monoclinic PtSnSe4 [#12] by r2SCAN+rVV10 → shear elastic modulus 26.1 GPa, E-modulus 65.0 GPa, Poisson coefficient 0.25, crystallographic density Dx 7.33 g/cm³, bulk modulus 34.2 GPa, AU 3.0
PuPd5Al2 [I4/mmm] by r2SCAN → ρλ along the worst axis 43.3 ×10⁻¹⁶ Ω m²
cubic Ti2ZnGa [#225] by r2SCAN → PDOS(EF) of titanium 3d orbitals per eV per atom of Ti 1.06, PDOS(EF) of zinc 3d orbitals per eV per atom of Zn 0.011, PDOS(EF) of gallium 4s orbitals per eV per atom of Ga 0.007, PDOS(EF) of gallium 4p orbitals per eV per atom of Ga 0.077
orthorhombic VW6Mo [#65] by r2SCAN → Fermi-level density of states 0.40 per eV per atom
tetragonal WPd2Ag [#123] by r2SCAN → V/N 15.5 Å^3/atom
KNa2BN2 [I4/mmm] by r2SCAN → first-order pressure coefficient of the electronic gap 102 meV/GPa, theoretical volumetric deformation potential of the energy gap -4.90 eV, theoretical direct band gap deformation potential ∂Eg,dir/∂ln V -5.14 eV, bulk modulus 48.2 GPa
orthorhombic CaYRh2Ga [#44] by r2SCAN → ε1 at 633 nm 0.46, ε″(633 nm) 13
orthorhombic Ta6Fe5Co [#71] by r2SCAN → PDOS(EF) of tantalum 5d orbitals per eV per atom of Ta 0.63, PDOS(EF) of iron 3d orbitals per eV per atom of Fe 0.47, PDOS(EF) of cobalt 3d orbitals per eV per atom of Co 0.22
tetragonal LaScIn6 [#123] by r2SCAN → elastic modulus c11 94.0 GPa, elastic modulus c12 41.3 GPa, elastic modulus c13 41.5 GPa, elastic modulus c33 94.9 GPa, elastic modulus c44 30.2 GPa, elastic modulus c66 26.8 GPa
tetragonal CsK2VSe4 [#121] by r2SCAN+rVV10 → principal component of the electric field gradient at the selenium site 5.18 ×10²¹ V/m², ηQ(Se) 0.90
monoclinic Cs3RbRh2O6 [#12] by r2SCAN+rVV10 → Neel temperature 2.9 K, magnetic transition temperature (MFA) 3.9 K, Curie–Weiss temperature 1.1 K, spin-wave bandwidth 3.6 meV, maximum magnon velocity 0.70 km s⁻¹, slowest spin-wave velocity vsw 0.44 km s⁻¹
monoclinic CuCd2NpO6 [#12] by HSE06 → theoretical smallest valence-to-conduction band separation at the same k-point 2.86 eV
Ta2NbIr [Ama2] by r2SCAN → interband imaginary permittivity ε″ at 3 eV 19, interband imaginary permittivity ε″ at 5 eV 9.4
monoclinic C15H18O5 [#4] by r2SCAN+rVV10 → energy separation between the two highest valence bands 0.00 eV
trigonal SrMg2CrH8 [#164] by r2SCAN → absolute value of the nuclear quadrupole coupling constant of magnesium 4.34 MHz, position of the highest-frequency peak in the magnesium NQR spectrum 1.30 MHz, principal component of the electric field gradient at the chromium site 1.70 ×10²¹ V/m², ηQ(Cr) 0.00, absolute value of the nuclear quadrupole coupling constant of chromium 6.17 MHz, position of the highest-frequency peak in the chromium NQR spectrum 3.09 MHz
monoclinic Sc4CTe2S [#10] by r2SCAN → interband imaginary permittivity ε″ at 0.5 eV 22, interband imaginary permittivity ε″ at 0.75 eV 11, interband imaginary permittivity ε″ at 1 eV 14, interband imaginary permittivity ε″ at 1.25 eV 11, interband imaginary permittivity ε″ at 1.5 eV 8.6, interband imaginary permittivity ε″ at 2 eV 7.9
monoclinic Ga2V3O8 [#15] by r2SCAN+U → Curie–Weiss temperature -84 K
monoclinic K2HAsO4·6H2O [#9] by r2SCAN → elastic modulus c11 39.1 GPa, elastic modulus c12 20.1 GPa, elastic modulus c13 18.0 GPa, elastic modulus c22 32.6 GPa, elastic modulus c23 18.0 GPa, elastic modulus c33 38.7 GPa
rhombohedral Mg2ZnRuO6 [#146] by r2SCAN → principal component of the electric field gradient at the zinc site 4.42 ×10²¹ V/m², ηQ(Zn) 0.00, absolute value of the nuclear quadrupole coupling constant of zinc 13.0 MHz, position of the highest-frequency peak in the zinc NQR spectrum 3.91 MHz, principal component of the electric field gradient at the ruthenium site 6.71 ×10²¹ V/m², ηQ(Ru) 0.00
CoZnGa [Pmmm] by r2SCAN → reflectivity for light of wavelength 450 nm 40 %, reflectivity for light of wavelength 550 nm 48 %, reflectivity for light of wavelength 633 nm 52 %, reflectivity for light of wavelength 650 nm 53 %
orthorhombic TmCuS2 [#62] by r2SCAN shifted to the HSE06 gap → zero-frequency electronic refractive index 2.57, electronic part of the relative permittivity (εel) 6.62, index of refraction at 589 nm 2.77, long-wavelength birefringence 0.118, Δn(589 nm) 0.173, Vd 9.7
Ti4Cr2Si5 [Ibam] by r2SCAN → largest sphere-integrated spin magnetic moment 1.54 μ_B, ΔE (lowest non-altermagnetic order minus lowest altermagnetic order) -18 meV per magnetic atom
orthorhombic HfZr6Nb [#38] by r2SCAN → absolute value of the nuclear quadrupole coupling constant of niobium 23.0 MHz, position of the highest-frequency peak in the niobium NQR spectrum 3.75 MHz
orthorhombic Fe6NiPt5 [#71] by r2SCAN → elastic modulus c11 269 GPa, elastic modulus c12 173 GPa, elastic modulus c13 187 GPa, elastic modulus c22 310 GPa, elastic modulus c23 170 GPa, elastic modulus c33 271 GPa